Computed values

HSE06 run on 4H-silicon carbide (P6_3mc), Mn on the Si site, 4H polytype, charge -1, spin 2, on the quasi-cubic site of Si, about Cs symmetry, nucleus: C with 3 Si at 1.83 to 1.87 Å and 1 Mn at 2.01 Å, 2.01 Å from the atom with the most spin finished: principal ¹³C hyperfine coupling constant of smallest magnitude = -8.33 MHz, A(¹³C) principal value (second largest in magnitude) = -9.59 MHz, principal ¹³C hyperfine coupling constant of largest magnitude = -13.4 MHz, core-polarization correction to the ¹³C Fermi-contact hyperfine coupling = 1.96 MHz
HSE06 run on diamond (carbon), vacancy-B pair (V_C–B_C), charge -1, spin 1, about C3v symmetry, nucleus: C with 4 C at 1.51 to 1.56 Å, 1.51 Å from the atom with the most spin, mean of 3 alike finished: principal ¹³C hyperfine coupling constant of smallest magnitude = -7.94 MHz, A(¹³C) principal value (second largest in magnitude) = -9.80 MHz, principal ¹³C hyperfine coupling constant of largest magnitude = -10.1 MHz, core-polarization correction to the ¹³C Fermi-contact hyperfine coupling = 1.13 MHz